Computed values

* Cs2IBr7 (space group I4/mmm): r2SCAN+rVV10 mean Bader basin volume V<sub>Bader</sub> of Cs 45.8 Å3, mean Bader basin volume V<sub>Bader</sub> of I 26.6 Å3, mean Bader basin volume V<sub>Bader</sub> of Br 39.9 Å3
* Sc<sub>3</sub>Mg<sub>4</sub>Pd<sub>4</sub> (space group Immm): r2SCAN meta-GGA absorption cross section per unit volume of a small sphere in water from 400 to 700 nm 29 μm²/μm³, absorption cross section per unit volume of a small sphere in water from 700 to 1350 nm 3.9 μm²/μm³
* Rb<sub>2</sub>W<sub>3</sub>O<sub>9</sub>(TeO<sub>3</sub>) (space group P31c): r2SCAN meta-GGA convex hull distance ΔE<sub>hull</sub> 0.0 meV/atom, cohesive energy (E<sub>coh</sub>) 5.60 eV per atom, mass per unit volume 6.11 g/cm³, energy of formation including the spin-orbit interaction -2.159 eV per atom
* CaMgAg<sub>4</sub>In<sub>2</sub> (space group R-3m): r2SCAN meta-GGA bare Drude plasma energy 6.26 eV, minimum unscreened plasma energy over polarizations 5.96 eV, lowest bulk plasmon energy 10.34 eV, −ε<sub>1</sub>/ε<sub>2</sub> at 633 nm 0.75, solar absorptance of an opaque sample 27 %, daylight transmission at 10 nm thickness 26 %
* Hf<sub>2</sub>NiPdCu<sub>2</sub>Al<sub>2</sub> (space group P-4m2): r2SCAN meta-GGA bulk modulus B 160 GPa
* Ta<sub>2</sub>PtTe<sub>6</sub> (space group C2/m): r2SCAN+rVV10 formation energy per atom -0.38 eV per atom
* C3H3BrN2 (space group P21/c): r2SCAN+rVV10 shifted to the HSE06 gap refractive index n for 589 nm light polarised nearly normal to the b–c plane 1.60, b-axis refractive index at 589 nm 1.84, principal refractive index at 589 nm (axis inclined 7° to c) 1.87
* LaPt<sub>2</sub>GeSi (space group P4/nmm): r2SCAN meta-GGA Ge quadrupolar coupling constant C<sub>Q</sub> (absolute value) 38.3 MHz, highest Ge NQR frequency 6.38 MHz, Si-site V<sub>zz</sub> -0.82 ×10²¹ V/m², η<sub>Q</sub>(Si) 0.00
* Y<sub>2</sub>Ir<sub>5</sub>InGa<sub>2</sub> (space group P4/mbm): r2SCAN meta-GGA plasma frequency ω<sub>p</sub> 3.84 eV, r.m.s. Fermi speed 4.80 ×10⁵ m/s, figure of merit ρ<sub>0λ</sub> 17.8 ×10⁻¹⁶ Ω m², minimum plasma frequency 2.65 eV, maximum Drude plasma frequency 5.50 eV, resistivity–mean free path product along the best axis 9.76 ×10⁻¹⁶ Ω m²
* Zr<sub>5</sub>Ru<sub>4</sub>In (space group P4/mmm): r2SCAN meta-GGA average net Bader charge per Zr atom 1.43 e, average net Bader charge per Ru atom -1.57 e, average net Bader charge per In atom -0.87 e
* CuSe<sub>2</sub>O<sub>5</sub> (space group P2<sub>1</sub>/c): r2SCAN meta-GGA m<sub>e</sub>*[010] 13 mₑ
* LiUSn<sub>2</sub>S<sub>5</sub> (space group Cmc2<sub>1</sub>): r2SCAN+rVV10 computed minimum direct band gap 0.25 eV, computed energy gap including spin-orbit interaction 0.09 eV